DFT results

r2SCAN run on yttrium mononitride (YN) (P6_3/mmc) finished: density = 5.88 g/cm³, cohesive energy = 6.21 eV/atom; vs expt.: YN (Fm-3m): density 5.89 g/cm³ (X-ray density), cohesive energy 1197 kJ/mol (heats of formation)
r²SCAN+rVV10 run on Y2ScNi2Bi5 (P2_1/m) finished: density = 8.98 g/cm³, energy above competing phases = 59 meV/atom, cohesive energy = 4.16 eV/atom, states at Fermi level = 0.15 per eV per atom
r²SCAN+rVV10 run on ZnGa2As2 (P3m1) finished: net magnetic moment = 0.00 μB/atom
r²SCAN+U run on Cu3MgSi4O12 (P2/m) (remark: the magnetic order is undecided) finished: net magnetic moment = 0.00 μB/atom
r2SCAN run on HfMo2O5 (P-1) finished: density = 7.91 g/cm³, energy above competing phases = 158 meV/atom, cohesive energy = 6.43 eV/atom
r2SCAN run on CdBe2O3 (Pbcn) finished: computed least direct gap = 2.96 eV
r2SCAN run on K2NaNi3O6 (P-1) finished: net magnetic moment = 0.00 μB/atom
r2SCAN run on Li2Se (Pnma) finished: formation energy = -1.38 eV/atom; vs expt.: Li2Se (Fm-3m): formation enthalpy -401.8 kJ/mol
r2SCAN run on AlB2-type ThNi2(0001) slab, no spin finished: surface energy = 1.64 J/m2
r2SCAN run on doubly ordered perovskite NaNdMnWO6 finished: shear modulus = 58 GPa, Young's modulus = 151 GPa
r²SCAN+rVV10 run on MnTiTe2 (Pmmn) finished: density = 6.32 g/cm³, energy above competing phases = 46 meV/atom, cohesive energy = 4.00 eV/atom, states at Fermi level = 0.33 per eV per atom
r²SCAN+rVV10 run on Fe2ScSbS5 (P2_1/c) finished: density = 4.21 g/cm³, energy above competing phases = 104 meV/atom, cohesive energy = 4.44 eV/atom